According to r2SCAN+rVV10, NaCl-type GdSb has a magnitude of the Gd spin magnetic moment with spin-orbit coupling of 7.06 μB.